First-principles data

According to DFT (r2SCAN), MgScCrS4 [Imma] (at 600 K) has a median free path (heat carriers) of 59 nm, a median speed (heat carriers) of 3.3 km/s and a median lifetime (heat carriers) of 16 ps.

According to DFT (r2SCAN), β-tellurium trioxide (temperature: 600 K) has a median free path (heat carriers) of 42 nm, a median speed (heat carriers) of 4.9 km/s and a median lifetime (heat carriers) of 9.1 ps.

According to r2SCAN+rVV10, PaOI₂ [R3m, no. 160] (temperature: 600 K) has a median free path (heat carriers) of 13 nm, a median speed (heat carriers) of 1.9 km/s and a median lifetime (heat carriers) of 6.1 ps.

At the DFT (r2SCAN) level, BaGeB₂S₆ [P1, no. 1] (temperature: 300 K) shows a median free path (heat carriers) of 59 nm, a median speed (heat carriers) of 2.6 km/s and a median lifetime (heat carriers) of 20 ps.

At the DFT (r2SCAN) level, CdBaAs₂O₇ [P1̄, no. 2] (temperature: 300 K) shows a median free path (heat carriers) of 12 nm, a median speed (heat carriers) of 2.0 km/s and a median lifetime (heat carriers) of 5.1 ps.

According to r2SCAN+U, CrAlNiO₄ [P4₁, no. 76] (temperature: 600 K) has a median free path (heat carriers) of 15 nm, a median speed (heat carriers) of 3.9 km/s and a median lifetime (heat carriers) of 3.1 ps.

At the DFT (r2SCAN) level, SnZrSr₂O₆ [P2₁/c, no. 14] (temperature: 600 K) shows a median free path (heat carriers) of 14 nm, a median speed (heat carriers) of 3.2 km/s and a median lifetime (heat carriers) of 4.1 ps.

According to DFT (r2SCAN), paracelsian (barium aluminosilicate) (temperature: 300 K) has a median free path (heat carriers) of 41 nm, a median speed (heat carriers) of 2.8 km/s and a median lifetime (heat carriers) of 14 ps.

According to DFT (r2SCAN), bowieite (rhodium(III) sulfide) (temperature: 300 K) has a median free path (heat carriers) of 110 nm, a median speed (heat carriers) of 3.5 km/s and a median lifetime (heat carriers) of 27 ps.

According to r2SCAN+U, ferrous sulfate [Pnma, no. 62] (temperature: 600 K) has a median free path (heat carriers) of 4.5 nm, a median speed (heat carriers) of 2.9 km/s and a median lifetime (heat carriers) of 1.5 ps.

At the r2SCAN+rVV10 level, SiTeS [P2₁/c, no. 14] (temperature: 300 K) shows a median free path (heat carriers) of 23 nm, a median speed (heat carriers) of 1.7 km/s and a median lifetime (heat carriers) of 13 ps.

According to r2SCAN+rVV10, V₂Pd₃S₈ [P3̄m1, no. 164] (temperature: 600 K) has a median free path (heat carriers) of 21 nm, a median speed (heat carriers) of 1.6 km/s and a median lifetime (heat carriers) of 11 ps.

According to r2SCAN+U, HfMn₃Ba₄O₁₂ [R3̄m, no. 166] (temperature: 300 K) has a median free path (heat carriers) of 38 nm, a median speed (heat carriers) of 2.8 km/s and a median lifetime (heat carriers) of 13 ps.

According to DFT (r2SCAN), ScCuSrSe₂S [Cmcm, no. 63] (temperature: 600 K) has a median free path (heat carriers) of 9.8 nm, a median speed (heat carriers) of 2.3 km/s and a median lifetime (heat carriers) of 4.0 ps.

At the r2SCAN+rVV10 level, SnSr₂S₄ [Ama2, no. 40] (temperature: 300 K) shows a median free path (heat carriers) of 8.0 nm, a median speed (heat carriers) of 1.9 km/s and a median lifetime (heat carriers) of 4.0 ps.

At the r2SCAN+U level, VCa₂O₃ [Immm, no. 71] (temperature: 600 K) shows a median free path (heat carriers) of 30 nm, a median speed (heat carriers) of 4.2 km/s and a median lifetime (heat carriers) of 6.3 ps.